{"formula": "hexagonal CaNiSi₂ (calcium nickel silicide)", "sg": "P6₃/mmc", "case": "(112̄0) surface plane, t_film = 9.6 Å", "xc": "r2SCAN meta-GGA", "mean distance to the nearest neighbour [Å]": 2.468, "distance between the film's outermost nuclei [Å]": 7.927, "shortest distance between two atoms [Å]": 2.247}
{"formula": "hexagonal Mo₄InGeC₂", "sg": "P6̄m2", "case": "(112̄0) surface plane, t_film = 6.2 Å", "xc": "r2SCAN meta-GGA", "mean distance to the nearest neighbour [Å]": 2.208, "distance between the film's outermost nuclei [Å]": 5.012, "shortest distance between two atoms [Å]": 1.990}
{"formula": "monoclinic SnPt₃S₂Se₆", "sg": "Pm", "case": "free-standing 2D crystal, 1 layer thick", "xc": "HSE06+D3", "mean distance to the nearest neighbour [Å]": 2.463, "height between the outermost atoms [Å]": 3.106, "lattice constant a [Å]": 3.667, "lattice constant b [Å]": 12.64}
{"formula": "orthorhombic CdZn₃S₄ (cadmium zinc sulfide)", "sg": "Pmn2₁", "case": "(100) surface plane, t_film = 9.6 Å", "xc": "r2SCAN meta-GGA", "mean distance to the nearest neighbour [Å]": 2.319, "distance between the film's outermost nuclei [Å]": 8.303, "shortest distance between two atoms [Å]": 2.249}
{"formula": "triclinic LaAu₃As₂ (lanthanum gold arsenide)", "sg": "P1̄", "case": "(010) surface plane, t_film = 14.1 Å", "xc": "GGA-PBEsol", "mean distance to the nearest neighbour [Å]": 2.615, "distance between the film's outermost nuclei [Å]": 12.11, "shortest distance between two atoms [Å]": 2.477}
{"formula": "Hf4C2AsSe", "sg": "P-6m2", "case": "(11-20) surface, 5.1 Å film", "xc": "r2SCAN meta-GGA", "mean distance to the nearest neighbour [Å]": 2.330, "distance between the film's outermost nuclei [Å]": 4.120, "shortest distance between two atoms [Å]": 2.169}
{"formula": "InSbO3", "sg": "R-3", "case": "sheet, 1 layer", "xc": "r²SCAN+D3(BJ)", "mean distance to the nearest neighbour [Å]": 2.014, "height between the outermost atoms [Å]": 4.227, "lattice constant a [Å]": 5.364}
{"formula": "WZnAl2", "sg": "I-4m2", "case": "(100) surface, 5.5 Å film", "xc": "r2SCAN meta-GGA", "mean distance to the nearest neighbour [Å]": 2.608, "distance between the film's outermost nuclei [Å]": 3.760, "shortest distance between two atoms [Å]": 2.564}
{"formula": "tetragonal intermetallic La₃ScZn₄", "sg": "P4/mmm", "case": "(110) surface plane, t_film = 4.9 Å", "xc": "r2SCAN meta-GGA", "mean distance to the nearest neighbour [Å]": 2.923, "distance between the film's outermost nuclei [Å]": 3.191, "shortest distance between two atoms [Å]": 2.681}
{"formula": "tetragonal intermetallic ScZrRuIn", "sg": "P4mm", "case": "(110) surface plane, t_film = 6.8 Å", "xc": "r2SCAN meta-GGA", "mean distance to the nearest neighbour [Å]": 2.818, "distance between the film's outermost nuclei [Å]": 4.830, "shortest distance between two atoms [Å]": 2.633}
{"formula": "tetragonal Hf₅SnSb₂ (hafnium tin antimonide)", "sg": "I4/mcm", "case": "(101) surface plane, t_film = 7.5 Å", "xc": "r2SCAN meta-GGA", "mean distance to the nearest neighbour [Å]": 2.888, "distance between the film's outermost nuclei [Å]": 5.994, "shortest distance between two atoms [Å]": 2.862}
{"formula": "monoclinic CrP₂ (chromium diphosphide)", "sg": "C2/m", "case": "(100) surface plane, t_film = 7.1 Å", "xc": "r2SCAN meta-GGA", "mean distance to the nearest neighbour [Å]": 2.309, "distance between the film's outermost nuclei [Å]": 5.329, "shortest distance between two atoms [Å]": 2.270}
{"formula": "tetragonal intermetallic Au₂Ag₂SnBi", "sg": "I4mm", "case": "(100) surface plane, t_film = 6.2 Å", "xc": "r2SCAN meta-GGA", "mean distance to the nearest neighbour [Å]": 2.824, "distance between the film's outermost nuclei [Å]": 4.127, "shortest distance between two atoms [Å]": 2.736}
{"formula": "Sr2CaAu", "sg": "Pnma", "case": "(010) surface, 10.3 Å film", "xc": "r2SCAN meta-GGA", "mean distance to the nearest neighbour [Å]": 3.106, "distance between the film's outermost nuclei [Å]": 8.772, "shortest distance between two atoms [Å]": 3.027}
{"formula": "monoclinic HfMnO₄ (hafnium manganese oxide)", "sg": "P2/c", "case": "(010) surface plane, t_film = 5.1 Å", "xc": "HSE06 hybrid DFT", "remark": "not the ground state", "mean distance to the nearest neighbour [Å]": 1.844, "distance between the film's outermost nuclei [Å]": 4.197, "shortest distance between two atoms [Å]": 1.771}
{"formula": "TiNb", "sg": "I4/mmm", "case": "(110) surface, 14.7 Å film", "xc": "r2SCAN meta-GGA", "mean distance to the nearest neighbour [Å]": 2.763, "distance between the film's outermost nuclei [Å]": 12.88, "shortest distance between two atoms [Å]": 2.701}
{"formula": "B20 NiSi", "sg": "P213", "case": "(001) surface, 8.9 Å film", "xc": "r2SCAN meta-GGA", "mean distance to the nearest neighbour [Å]": 2.309, "distance between the film's outermost nuclei [Å]": 7.628, "shortest distance between two atoms [Å]": 2.259}
{"formula": "PbSe2", "sg": "I4/mcm", "case": "(100) surface, 12.8 Å film", "xc": "r2SCAN meta-GGA", "mean distance to the nearest neighbour [Å]": 2.621, "distance between the film's outermost nuclei [Å]": 11.25, "shortest distance between two atoms [Å]": 2.370}
{"formula": "hexagonal CsLuTe₂ (cesium lutetium telluride)", "sg": "P6₃/mmc", "case": "(112̄0) surface plane, t_film = 6.6 Å", "xc": "HSE06 hybrid DFT", "mean distance to the nearest neighbour [Å]": 3.134, "distance between the film's outermost nuclei [Å]": 5.781, "shortest distance between two atoms [Å]": 2.864}
{"formula": "hexagonal intermetallic Ca₃PtGa₃Sn₂", "sg": "P6̄2m", "case": "(101̄0) surface plane, t_film = 12.5 Å", "xc": "r2SCAN meta-GGA", "mean distance to the nearest neighbour [Å]": 2.815, "distance between the film's outermost nuclei [Å]": 11.22, "shortest distance between two atoms [Å]": 2.666}
{"formula": "tetragonal intermetallic NbW", "sg": "P4/nmm", "case": "(100) surface plane, t_film = 11.3 Å", "xc": "r2SCAN meta-GGA", "mean distance to the nearest neighbour [Å]": 2.722, "distance between the film's outermost nuclei [Å]": 9.170, "shortest distance between two atoms [Å]": 2.664}
{"formula": "ScAgGe", "sg": "P-62m", "case": "(10-10) surface, 7.9 Å film", "xc": "r2SCAN meta-GGA", "mean distance to the nearest neighbour [Å]": 2.680, "distance between the film's outermost nuclei [Å]": 6.177, "shortest distance between two atoms [Å]": 2.591}
{"formula": "orthorhombic Sr₃SSe₂", "sg": "Immm", "case": "(010) surface plane, t_film = 6.1 Å", "xc": "HSE06 hybrid DFT", "mean distance to the nearest neighbour [Å]": 3.022, "distance between the film's outermost nuclei [Å]": 3.283, "shortest distance between two atoms [Å]": 2.954}
{"formula": "tetragonal intermetallic LaTi₂Rh₂", "sg": "I4/mmm", "case": "(100) surface plane, t_film = 8.5 Å", "xc": "r2SCAN meta-GGA", "mean distance to the nearest neighbour [Å]": 2.537, "distance between the film's outermost nuclei [Å]": 6.319, "shortest distance between two atoms [Å]": 2.350}